cubic PbLiI3 [Pm-3m, cubic] by r²SCAN → hole mass (harmonic mean over directions) 0.150 m_e